Simulation summary

| crystal | space group | case | method | remark | strain perpendicular to the (001) plane [%] |
|---|---|---|---|---|---|
| Sr2TiCrO6 | P4/mmm | -1.5% biaxial strain in the (001) plane | GGA-PBE | - | 1.130 |
| stannite-type copper cadmium tin selenide | - | -0.8% equibiaxial strain in (001) | GGA-PBEsol | - | 1.086 |
| ScBSe3 | I-4m2 | +3% biaxial strain in the (001) plane | GGA-PBE | - | -1.202 |
| HfV₂H₄ | #88 | -1% equibiaxial strain in (001) | r²SCAN | - | 1.156 |
| Ba3HfTi2O9 | P4mm | -1.2% biaxial strain in the (001) plane | GGA-PBE | - | 1.983 |
| ZnO | P42/mnm | +1% biaxial strain in the (001) plane | GGA-PBE | - | -0.959 |
| Si₃Sn | #115 | +0.8% equibiaxial strain in (001) | GGA-PBE | - | -0.631 |
| In5PAs4 | I-4 | +1% biaxial strain in the (001) plane | GGA-PBEsol | - | -1.168 |
| BaCaCr₂O₆ | #123 | -1% equibiaxial strain in (001) | GGA-PBEsol | not the ground state | 1.367 |
| rubidium tetrafluoroferrate(III) | #123 | +3% equibiaxial strain in (001) | r²SCAN | - | -1.418 |
| barium ditelluride | #140 | +2% equibiaxial strain in (001) | GGA-PBEsol | - | -1.772 |
| Si₅C₃Ge₂ | #119 | -3% equibiaxial strain in (001) | r²SCAN | - | 2.795 |